| Compound | Space group | Functional | Result |
|---|---|---|---|
| Y2NiIr | P21/m | DFT (r2SCAN) | calculated density 8.54 g/cc; energy relative to the most stable decomposition products 6 meV atom⁻¹; E_coh per atom 5.67 eV per atom; DOS(EF) 0.51 per eV per atom |
| Zn2Mg2SiN4 | #61 | DFT (r2SCAN) | formation energy per atom -0.74 eV per atom |